Computed values

SbTe₅ [#10] (under biaxial strain of +2% in the (001) plane) was studied in HSE06 (remark: doubtful: the k-mesh, or the interpolation on it, may be too coarse), where its density of states within about 0.2 eV of the Fermi level equals 0.355 states/eV per atom.
Within rMS-RPBEl, AgAuCuZn [#47] is found to have a density of states within about 0.2 eV of the Fermi level of 0.286 states/eV per atom and a mean Fermi velocity of 10.37 10⁵ m/s.
zirconium trialuminide [#123] (keeping the Mg₃Zr lattice) was studied in HSE06, where its density of states within about 0.2 eV of the Fermi level equals 0.636 states/eV per atom and its mean Fermi velocity equals 5.226 10⁵ m/s.
Within HSE06, Zn₅Ge [#12] is found to have a density of states within about 0.2 eV of the Fermi level of 0.250 states/eV per atom.
CoV [#221] was studied in HSEsol, where its density of states within about 0.2 eV of the Fermi level equals 0.271 states/eV per atom, its spin polarisation near the Fermi level equals 58.64 % and its largest spin moment on one atom equals 1.810 μB.
Zr2RuZn2 [I4/mmm] was studied in HSE06, where its density of states within about 0.2 eV of the Fermi level equals 0.579 states/eV per atom.
Within LDA, ZrTiNiSi₃ [#38] is found to have a density of states within about 0.2 eV of the Fermi level of 0.748 states/eV per atom.
TiV₅W₂ [#139] was studied in r²SCAN, where its density of states within about 0.2 eV of the Fermi level equals 1.427 states/eV per atom.
SrAgZnSi₂ [#119] was studied in WC, where its density of states within about 0.2 eV of the Fermi level equals 0.234 states/eV per atom.
Within rVV10, W₂Co₃Al [#65] is found to have a density of states within about 0.2 eV of the Fermi level of 0.726 states/eV per atom.
Within r²SCAN, Sr₂Cu₂PAs [#187] is found to have a density of states within about 0.2 eV of the Fermi level of 0.065 states/eV per atom.
FeAl₂Si [#194] was studied in WC, where its density of states within about 0.2 eV of the Fermi level equals 0.362 states/eV per atom.